| Compound | Space group | System | Method | Remark | Result |
|---|---|---|---|---|---|
| CdInPS | R3m | - | HSE06 hybrid DFT | - | calculated minimum direct band gap 1.53 eV; calculated band-gap energy (incl. SOC) 1.49 eV |
| Hf3ZrBN3 | Pm-3m | - | r2SCAN meta-GGA | - | D_calc 11.53 g/cc; formation energy with respect to competing phases 8 meV atom⁻¹; crystal binding energy relative to isolated atoms 7.35 eV per atom; electronic density of states at the Fermi level N(EF) 0.26 per eV per atom |
| hexagonal Mg3BN3 | - | point defect As_i | the study of a defect (r2SCAN, against HSE06's band edges) | - | mid-gap defect formation energy in the most favourable chemical-potential limit 4.77 eV; energy to form the interstitial from its elemental reservoir at a mid-gap Fermi level 3.89 eV |
| U3TiSn5 | P63/mcm | - | r2SCAN meta-GGA | the magnetic order is undecided | maximum local magnetic moment 2.56 Bohr magnetons; μ_0M_s 0.11 T; magnitude of the spin polarisation of the Fermi-level density of states 1 %; E(lowest non-FM order) − E(FM) -4 meV per magnetic atom |